DFT results

crystal & space group & functional & result \\
\hline
RbSn$_2$F$_5$ & Imm2 & r²SCAN+rVV10 & volume 17.7 Å³ per atom \\
RbTlO$_2$ & R-3m & r²SCAN+rVV10 & volume 16.6 Å³ per atom \\
Sc2AlSi2 & Immm & DFT (PBEsol) & formation energy -0.76 eV per atom \\
MgF & P4/nmm & phonons alone in r²SCAN, at 300 K & mean free path of electrons at 300 K in r2SCAN 15.0 nm \\